Task: estimate the HSE06-D3(BJ)//r2SCAN+rVV10 result for the etch step (*Ge)2(*GeCl)SiCl + HCl(g) → (*Ge)(*GeCl)SiCl2 + *GeH (HCl breaking the Si-Ge back bond; Ge in place of three of the site's Si neighbours) on Si(100)-2×1 with the dangling bond of every dimer atom saturated by one Cl (in-plane cell area of 1.18 nm²) (remark: not checked against measurements).
Answer: adsorption energy of the pre-reaction complex (negative if exothermic) -0.19 eV and reaction energy from separated reactants to product 0.29 eV

Q: What does HSE06-D3(BJ)//r2SCAN+rVV10 give for the reaction O-VOCl2* + H2O → O-VOCl(OH)* + HCl (co-reactant's ligand exchange; following O-H* + VOCl3 → O-VOCl2* + HCl; the grafted V is bonded to one O of the surface) on silanol-terminated SiO₂(101) in the α-cristobalite structure, αOH = 4.9 OH/nm² (single silanols only) (surface supercell of 1.63 nm²) (remark: not checked against measurements)?
A: The precursor-state adsorption energy before reaction (negative = bound) is -0.68 eV, the ΔE_rxn from the separated reactants to the separated products is 0.21 eV, the best-site reaction energy including product desorption, from separated reactants to separated products (best of the sites found) is 0.07 eV, the ΔE_rxn from the separated reactants to the adsorbed products, prior to desorption is -0.30 eV and the product desorption energy is 0.50 eV.